Calculated properties

Calculations on HfZrTi2O8 [Cm, #8] (-3% axial strain in the [010] direction) with PET-OMAD-S (machine-learned potential) yield a strain energy of 7.707 meV atom⁻¹ and a stress along the uniaxial loading direction (positive for tension) of -6.152 GPa.

Calculations on Hg3S2Se [C2, #5] (-1% isotropic strain within the (001) plane) with PBE+D3(BJ) yield a strain energy of 0.634 meV atom⁻¹ and an average of the two in-plane principal stresses (tension taken as positive) of -0.394 GPa.